Computed values

HSE06 run on CuWO3F2 in P2_1/m, no. 11, pressure: 16 GPa finished: net magnetic moment = 0.14 μB per atom
SG4 run on RuZrNbN2 in R3m, no. 160 finished: volume = 12.1 Å³ per atom
PBEsol run on MgDy2S3 in P-3m1, no. 164 finished: density = 6.247 g/cm³, mean distance to the nearest neighbour = 2.663 Å, lattice constant a = 3.797 Å, lattice constant c = 9.484 Å, mean distance from the Dy site to its 6 nearest neighbours = 2.746 Å
MACE-MPA-0 (machine-learned potential) run on Dy2Pd3ZnSi4 in P-4m2, no. 115 finished: shear modulus (Hill average) = 41.05 GPa, Young's modulus (Hill average) = 110.8 GPa, elastic constant C11 = 174.9 GPa, elastic constant C12 = 76.31 GPa, elastic constant C13 = 108.0 GPa, elastic constant C33 = 173.4 GPa
LDA run on NbCoSi in F-43m, no. 216, constrained to the MoCoSi lattice finished: net magnetic moment = 0.00 μB per atom
PBEsol run on Na2InH5 in P4/mmm, no. 123 finished: volume = 14.4 Å³ per atom
rMS-RPBEl run on ordered Rb0.5Li0.5O3 in C2/m, no. 12 finished: computed band gap = 0.00 eV
rev-vdW-DF2 run on Zr2V2SSe7 in P3m1, no. 156 finished: net magnetic moment = 0.14 μB per atom
PET-OMat-S (machine-learned potential) run on Ti3Co2Al3 in P-62m finished: volume = 14.7 Å³ per atom
HSE06 run on FrCsAu6Se4 in C2/m, no. 12, +2.4% (010) biaxial strain finished: longest distance from Se to its first shell of neighbours = 2.444 Å, strain normal to the (010) plane = -2.467 %
HSE06 run on Fe5PtNi2 in I4/mmm finished: formation energy = -0.25 eV per atom
SevenNet-l3i5 (machine-learned potential) run on CsCl-type cobalt monosilicide in Pm-3m, no. 221, -0.8% uniaxial strain parallel to [001] finished: energy relative to the unstrained cell = -0.131 meV/atom, uniaxial stress, positive in tension = 0.453 GPa
HSE06 run on SrHOCl in P63mc finished: formation energy = -2.24 eV per atom
PET-OMat-S (machine-learned potential) run on NbCrMo2C2N2 in P-3m1, no. 164, +1.5% uniaxial strain parallel to [11-20] finished: volume = 10.1 Å³ per atom
LMBJ run on lead metasilicate in Pmmn, no. 59, constrained to the PbCO3 lattice finished: mean electron effective mass = 0.85 electron masses
PBEsol run on Pt2Al in Pnma, no. 62 finished: volume = 14.4 Å³ per atom